First-principles data

methyl-terminated amorphous SiO<sub>2</sub> with residual OH (2.8 Si-CH<sub>3</sub> and 1.4 OH per nm²), a model of SiOCH, reaction O-H* + Hf(NMe2)4 → O-Hf(NMe2)3* + HNMe2 (Hf(NMe2)4 = tetrakis(dimethylamido)hafnium) at a full inhibitor layer of acetic acid (bound by AcOH + OH* → C2H3O2* + H2O; 0.7 per nm²), simulation cell cross-section 1.45 nm² / r²SCAN+rVV10 (remark: not checked against measurements; one patch of a glass that a learned potential made; the slab may have a lower form) / reaction energy from the separated reactants to the adsorbed products: -1.51 eV / overall reaction energy, separated reactants to separated products: -0.75 eV
2×1-reconstructed Si(001), otherwise H-terminated, reaction SiCl3* + H* → SiCl2* + HCl(g) (elimination from an adsorbed fragment; the group's Cl leaves with the other site's H, and its Si atom bonds to that site) at the two atoms of one dimer (Si-SiCl3 and Si-H), periodic surface cell, 2.36 nm² / rev-vdW-DF2//r²SCAN+rVV10 (remark: not checked against measurements) / reaction energy with products at infinite separation: 2.23 eV / reaction energy ΔE before by-product desorption, products adsorbed: 2.00 eV / ΔE<sub>des</sub> of the gaseous product: 0.23 eV